Simulation summary

clean (110) surface of tungsten, reaction [C6H13S]* + MoCl5 → Cl* + [C6H13S]MoCl4 at a full inhibitor layer of hexanethiol (bound by HexSH → C6H13S* + ½ H2; 6.1 per nm²), A = 1.48 nm², P = 10 Pa / transition-state theory on rev-vdW-DF2//r²SCAN+rVV10 (remark: not checked against measurements; each molecule is taken to wait as the bound ion; from a constrained structure, not a true saddle; the adsorbed precursor is ionized, so this holds only at about one per cell; the top may be a constrained point on the way into the layer; with estimated vibrations) / base-10 logarithm of the unimolecular rate constant from the adsorbed state in s⁻¹ at 400 °C -19.5
hcp Re, DFT-r2SCAN optimised crystal structure / r²SCAN+SOC + Boltzmann transport with a constant mean free path (remark: not checked against measurements; the lattice has imaginary phonons at 295 K in one or more functionals) / orbital MR (B ⊥ I, Bλ = 100 T nm, three-axis average) 1.2 % / orbital MR (B ⊥ I, Bλ = 1000 T nm, three-axis average) 30 % / orbital magnetoresistance with field parallel to current (average of three axes, B times mean free path = 100 T nm) 0.28 % / orbital magnetoresistance with field parallel to current (average of three axes, B times mean free path = 1000 T nm) 7.1 %
the gas-phase reaction Ru(dmpd)2 + H2 → Ru(dmpd)H + Hdmpd, dmpd: 2,4-dimethylpentadienyl / r²SCAN-D4//PBE0-D3(BJ) (remark: not checked against measurements; the saddle lies below the separated products; oxidative addition wasn't searched) / single-step enthalpy barrier at 298 K from separated reactants 96.2 kJ mol⁻¹
BN (space group F-43m), Fe on B's site, neutral, 5 unpaired electrons, 1e20 defects/cm³ / PBEsol (partly with r²SCAN force constants) + T-matrix and Boltzmann transport (remark: the same calculation in r2SCAN missed its lab check; leaves out scattering by the defect's spin or reorientation) / κ$_{lat}$ at 300 K with boundary scattering (L = 20 nm) 57.3 W m⁻¹ K⁻¹ / κ$_{lat}$ at 300 K with boundary scattering (L = 100 nm) 137 W m⁻¹ K⁻¹ / κ$_{lat}$ at 300 K with boundary scattering (L = 1000 nm) 232 W m⁻¹ K⁻¹